Simulation summary

TiSiO4 (F-43m) by DFT (PBEsol) => unit-cell parameter a 7.902 Å
VNbO4 (Imm2, no. 44) by DFT (PBE) => DOS near EF (about ±0.4 eV) 0.280 states/eV per atom, spin polarization ratio near the Fermi energy 68.54 %, largest on-site spin moment 1.176 μB
ordered NiGe0.5Si0.5(100) surface (P2_1, no. 4), 13.7 Å thick film by DFT-LDA => DOS near EF (about ±0.2 eV) 0.409 states/eV per atom
Ga2AlSbAs2 (I-4m2) by DFT (PBEsol) => volume 24.6 Å³ per atom
SnMgTiTe4 (R3m, no. 160) by rev-vdW-DF2 (remark: doubtful: it includes the strain energy of another functional's geometry) => formation energy per atom -0.49 eV per atom
ThCr2Si2-type BaFe2As2(101) surface, 3.8 Å thick film by PET-OMat-S (machine-learned potential) => surface energy σ 0.82 J/m^2
cubic perovskite KBiO3 by revPBE (remark: doubtful) => DOS near EF (about ±0.4 eV) 0.333 states/eV per atom
ordered Mo0.75W0.25S2 (Imm2, no. 44), neutral Mo interstitial, relative to the pure elements, supercell of 24 atoms by optB88-vdW (remark: doubtful: it includes the strain energy of another functional's geometry) => formation enthalpy 2.81 eV
ordered Ga0.5Al0.5N (P3m1, no. 156) by HSE06@PBE => calculated largest spacing between adjacent energy levels near the Fermi level 4.218 eV, calculated electronic gap between occupied and empty levels 4.218 eV
PbF2(001) surface (P4_12_12, no. 92), 10.0 Å thick film by r²SCAN+D3(BJ) => VBM depth below vacuum 6.65 eV
CsI3 (Pnma), (001) surface, 10.1 Å film by optB88-vdW => surface energy σ 0.21 J/m^2
ordered PbS0.5Se0.5 (Pmn2_1, no. 31) by DFT (PBE) (remark: doubtful: it includes the strain energy of another functional's geometry) => formation energy per atom -0.54 eV per atom
RbLi2CaSe4 (Cm, no. 8), neutral Rb interstitial, relative to the pure elements, supercell of 32 atoms by DFT-LDA => formation enthalpy 0.00 eV
Na2CuF4 (P2_1/c, no. 14) by DFT (PBEsol) => largest on-site spin moment 0.694 μB
Ag5In3 (P-3m1, no. 164), Pt substituting for Ag (site 2 of 3), sublattice concentration 1/20 by DFT (PBE) => unit-cell parameter a 3.106 Å, lattice constant c 20.15 Å, avg. dopant–NN distance (12 neighbors) 2.974 Å, per-atom volume change ΔV/V0 -0.549 %
NiWO4 (P2/c), (001) surface, 9.7 Å film by PBE+U (remark: doubtful: it includes the strain energy of another functional's geometry) => surface energy σ 1.18 J/m^2
Sb2SeTe2 (R3m, no. 160), freestanding sheet, 3 layers thick by DFT-LDA (remark: doubtful) => CBM depth below vacuum 4.37 eV
Ga4Al2As5N (Pm, no. 6), neutral As-on-Ga antisite defect (site 1 of 4), relative to the pure elements, supercell of 24 atoms by AM05 (remark: doubtful: it includes the strain energy of another functional's geometry) => formation enthalpy 1.46 eV
ordered AlAs0.5P0.5 (P-4m2, no. 115) by DFT (PBEsol) => volume 21.7 Å³ per atom
YSc2N3 (C2/m, no. 12), Ti substituting for Sc (site 1 of 3), sublattice concentration 1/8 by DFT (PBE) => unit-cell parameter a 16.98 Å, cell length b 3.266 Å, lattice constant c 5.671 Å, avg. dopant–NN distance (6 neighbors) 2.216 Å, per-atom volume change ΔV/V0 -1.824 %
WTiO4 (Pmn21), (100) surface, 4.3 Å film by r2SCAN meta-GGA => surface energy σ 1.63 J/m^2
monoclinic ZrO2(001) surface, 5.3 Å thick film by HSEsol (remark: doubtful: the cells may differ in a second way, such as a distortion that only some of them made, so their differences needn't come from the stated change) => CBM depth below vacuum 2.72 eV [experimental value: ZrO2 (phase not stated): electron affinity 2.07 eV]
Mg2ZnO3 (P-3m1, no. 164), Cu substituting for Mg (site 3 of 3), sublattice concentration 1/16 by DFT (PBEsol) => M_tot per cell 1 μB, largest on-site spin moment 0.568 μB
D019 NbCo3 by DFT (PBE) => volume 11.9 Å³ per atom